At the DFT-r2SCAN level, an In atom (neighbours O at 2.04, 2.15, 2.22 and 2.35 Å; H at 1.72 Å; nearest metal Ga at 3.29 Å; 1.72 Å from the defect) at interstitial H (charge -1; as H on metal; nearest metals In at 1.7 Å, Zn at 2.7 Å, In at 2.7 Å, Zn at 3.9 Å and Ga at 3.9 Å) in amorphous InGaZnO4 of low density (5.53 g/cm³) (remark: such values missed their lab check, which had only other elements; a learned potential made the glass; usually not the lowest form at this charge; includes a lasting rearrangement of the glass) shows a ¹¹⁵In NQCC (C_Q) of -486 MHz and a ηQ of 0.09.